First-principles data

Q: What does r2SCAN meta-GGA give for one O atom captured by the Co monovacancy in cobalt aluminide (CoAl) (Pm-3m) (1 Co and 4 Al around the O atom, energy to form the vacancy counted, O2 gas as the O source, removed Co placed in a pure Co reservoir) (remark: not checked against measurements; run without spin, though r2SCAN would give the crystal moments)?
A: The energy of solution ΔE_sol (ZPE not included) is -0.97 eV and the solution energy E_sol including zero-point energy is -0.94 eV.